Computed values

Calculations on the reaction CH2NH2* → CH2NH* + H* on Al-terminated θ-CuAl2(001) with optB88-vdW//rev-vdW-DF2 (remark: the same calculation in rev-vdW-DF2 missed its lab check) yield an activation barrier from the adsorbed reactant of 0.88 eV. With r²SCAN + T-matrix and Boltzmann transport, we obtain for the W(Ga) defect in GaAs (defect conc. 1E20/cm3, q = +1, 2 unpaired e⁻, excl. free-carrier scattering) (remark: this method missed its lab check on dopants that give free carriers; the defect's scattering is probably a little low; leaves out scattering by the defect's spin or reorientation) a mean phonon-defect scattering rate (0.5 THz) of 0.044 ns⁻¹, a mean phonon-defect scattering rate (1 THz) of 0.94 ns⁻¹, a mean phonon-defect scattering rate (1.5 THz) of 9.3 ns⁻¹, a mean phonon-defect scattering rate (2 THz) of 46 ns⁻¹, a mean phonon-defect scattering rate (3 THz) of 33 ns⁻¹ and a mean phonon-defect scattering rate (4 THz) of 22 ns⁻¹. Calculations on SiH2OC(CH3)(CHC(CH3)(O))* on mixed Ni/Si-terminated NiSi(111) with rev-vdW-DF2 yield a shortest bond from adsorbate C to surface Si of 1.95 Å, a shortest bond from adsorbate O to surface Si of 1.76 Å, a shortest bond from adsorbate O to surface Ni of 2.09 Å, a shortest bond from adsorbate Si to surface Ni of 2.28 Å, a longest C-C bond length within the adsorbate of 1.57 Å and a longest C-O bond length within the adsorbate of 1.51 Å. With r²SCAN+rVV10 + harmonic transition-state theory on rescaled r²SCAN geometries and vibrations, we obtain for H migration by the interstitial mechanism in TaN in P-62m (no tunneling, in the slowest direction, within the (001) plane) (remark: not checked against measurements) a log10 of the diffusivity in m²/s (100 °C) of -49.0, a log10 of the diffusivity in m²/s (400 °C) of -29.8, a log10 of the diffusivity in m²/s (800 °C) of -20.9, an activation energy of diffusion (Arrhenius slope at 400 °C) of 3.19 eV and a log10 of the diffusion prefactor D0 in m²/s (400 °C) of -5.9. Calculations on a pair of neutral Ar and Mo atoms in vacuum (putative electronic ground state) with scalar-relativistic r²SCAN yield a highest occupied orbital energy (2 Å apart) of -2.94 eV, a highest occupied orbital energy (2.2 Å apart) of -3.25 eV, a highest occupied orbital energy (2.4 Å apart) of -3.58 eV, a highest occupied orbital energy (2.6 Å apart) of -3.89 eV, a highest occupied orbital energy (2.8 Å apart) of -4.15 eV and a highest occupied orbital energy (3 Å apart) of -4.36 eV. With BEEF-vdW on rev-vdW-DF2 geometries, we obtain for an ordered monolayer of the phosphonic acid C11H25O3P (R-PO(OH)2 → RPO3H* + ½ H2, R = undecyl) on pristine (110) facet of W (packing density 4.04 molecules/nm², 2 per supercell) (remark: not checked against measurements) a reaction energy per molecule (from the uncoated surface and the gas, negative if favourable) of -2.90 eV and a work function of the uncoated surface of 5.07 eV. Calculations on the gas-phase reaction AlH2(NMe2) → AlH(NMe2) + H with CCSD(T)//PBE0-D3(BJ) (remark: not checked against measurements) yield a bond dissociation enthalpy at 298 K of 360.0 kJ/mol. Calculations on gaseous MoMeCl5 (name: pentachloro(methyl)molybdenum) with ωB97X-D3(BJ) yield a largest Cl-Mo-Cl angle of 172 degrees. Calculations on the removal of one surface atom as H2O(g) on rearranged form of fluorinated monoclinic ZrO2(-111), with F, after adsorbing 1.5 HF per nm² (1.33 nm² cell) with HSE06//r²SCAN+rVV10 (remark: not checked against measurements; an upper bound) yield a removal energy (at the easiest site found, with any ligands taken from the surface) of 1.70 eV. With rev-vdW-DF2, we obtain for the reaction I2* → 2 I* on Al-terminated γ-TiAl(110) (remark: the saddle is mainly another motion than the bond's breaking) a I-I distance in the transition state (breaking bond) of 3.02 Å, a magnitude of the transition state's imaginary frequency (rigid slab) of 42 cm-1, a net Bader charge on the adsorbate in the transition state of -0.72 e and a zero-point correction to the forward barrier of 0.00 eV. With ωB97M-V/SMD//B3LYP-D4 with 12 explicit outer waters and a learned potential's vibrations, we obtain for the aqueous conversion of [Ta(C2H4NO2)(OH)4] (octahedral, singlet, ligand bound by 1 O on N and 1 carbonyl O, protonated at amide N) to [TaO(C2H4NO2)(OH)2(H2O)] (octahedral, singlet, ligand bound by 1 O on N and 1 carbonyl O, protonated at amide N) (balanced by liquid water; ligand, in any protonation state: acetohydroxamate) (remark: not checked against measurements; unsure by about 10 kJ/mol) a standard Gibbs energy change at 25 °C of 12.0 kJ/mol. With r²SCAN+rVV10, we obtain for polar orthorhombic Hf0.5Zr0.5O2 (space group 29) with cation-site Be at 3.12% and compensating O vacancies on 1.56% of the O sublattice ((111) layer biaxially strained by 0%, one Zr16Hf15BeO63 quasirandom cell, no configurational averaging) a volume per cation site of 33.58 Å³, a mean polar displacement of the anions from their fluorite sites of 0.235 Å and a mean in-plane stress (positive if tensile) of 0.3 GPa. With r²SCAN+rVV10//rev-vdW-DF2, we obtain for the reaction ScBr* + H* → Sc* + HBr* on Al/Sc-terminated Al3Sc(111) (remark: the same calculation in rev-vdW-DF2 missed its lab check; no saddle, and the path may rise further) an energy of the proposed path's top above the separately adsorbed reactants of 3.28 eV. With r²SCAN ΔSCF on r²SCAN+rVV10 geometries, we obtain for an S atom (bonded to H and C, and to 2 Mo of the surface) of intact adsorbed BuSH on pristine molybdenum (110) substrate (areal coverage of 0.89 per square nanometer) (remark: its lab check passed, but had no case like this; at best metastable, as a reacted form is lower) a core-level S 2p3/2 binding energy (from the Fermi level, calibrated to one measured line) of 164.00 eV. Calculations on a pair of neutral Li and B atoms in vacuum (unrestricted formalism, lowest electronic state obtained) with scalar-relativistic r²SCAN yield an expectation value of S² (0.25 Å apart) of 2.01, an expectation value of S² (0.3 Å apart) of 2.01, an expectation value of S² (0.35 Å apart) of 2.02, an expectation value of S² (0.4 Å apart) of 2.02, an expectation value of S² (0.45 Å apart) of 2.02 and an expectation value of S² (0.5 Å apart) of 2.02. With LAK on r²SCAN geometries, we obtain for an In atom (bonded to 6 O; 2.89 Å from the defect) at interstitial H (charge +1; as a hydroxyl; nearest metals Zn at 2.5 Å, Zn at 2.7 Å, Zn at 2.8 Å, In at 2.9 Å and Ga at 3.6 Å) in amorphous oxide with a metal composition of In:Ga:Zn = 4:2:3 (remark: such values missed their lab check, which had only other elements; a learned potential made the glass) a quadrupole coupling C_Q of ¹¹⁵In of -159 MHz.